{"formula": "Cd2HgZnS4", "sg": "P3m1, trigonal", "case": "+1.6% biaxial strain in the (0001) plane, other dimensions held", "xc": "r²SCAN", "electron effective mass m* [m0]": 0.13}
{"formula": "HfZr", "sg": "P-6m2, hexagonal", "xc": "GGA-PBEsol", "unit cell dimension a [Å]": 3.171, "lattice parameter c [Å]": 5.054, "density ρ [g/cm^3]": 10.17, "average nearest-neighbour interatomic distance [Å]": 3.121}